DFT results

## CaMg6NiO8 [P4/mmm, No. 123]
r2SCAN+U results
rms displacement at 298 K (O, c): 0.068 Å
rms displacement at 298 K (O, perpendicular to c): 0.069 Å

## YMn2O5 [Pbam]
r2SCAN+U results
rms displacement at 298 K (Y, a): 0.064 Å
rms displacement at 298 K (Y, b): 0.057 Å
rms displacement at 298 K (Y, c): 0.062 Å
rms displacement at 298 K (Mn, a): 0.062 Å
rms displacement at 298 K (Mn, b): 0.055 Å
rms displacement at 298 K (Mn, c): 0.051 Å